DFT results

Q: What does PBEsol give for a neutral aluminum antisite on the copper site (10-fold site) in Y3Cu9Al2 in C2/m (28-site supercell)?
A: The electronic density of states near the Fermi level (within about 0.4 eV) is 0.508 states/eV per atom.

Q: What does optB88-vdW give for Nb substituting for Ta in Ba3Ta4O12 in Im-3m (1 in 8)?
A: The electronic density of states near the Fermi level (within about 0.4 eV) is 0.179 states/eV per atom.

Task: estimate the PBEsol result for La substituting for Sr in Sr2CaAg2 in P4/mbm (1 in 12).
Answer: electronic density of states near the Fermi level (within about 0.4 eV) 0.708 states/eV per atom

Task: estimate the r²SCAN result for Pd6Al in R-3.
Answer: electronic density of states near the Fermi level (within about 0.4 eV) 0.992 states/eV per atom

Q: What does PBEsol give for Ba2PdAg3Sb4 in P-4m2?
A: The electronic density of states near the Fermi level (within about 0.4 eV) is 0.404 states/eV per atom.

Q: What does PBEsol give for aluminum on the gallium site in Ag2GaGeTe4 in I-4 (substituted fraction x = 1/4)?
A: The electronic density of states near the Fermi level (within about 0.4 eV) is 0.313 states/eV per atom.

Q: What does HSE12 give for Nb substituting for Ta (site 1 of 2) in TiTaC in R3m (1 in 8)?
A: The electronic density of states near the Fermi level (within about 0.4 eV) is 0.389 states/eV per atom.

Task: estimate the MS1 result for Sr3Ca2Al5Sn in P-6m2.
Answer: electronic density of states near the Fermi level (within about 0.4 eV) 0.404 states/eV per atom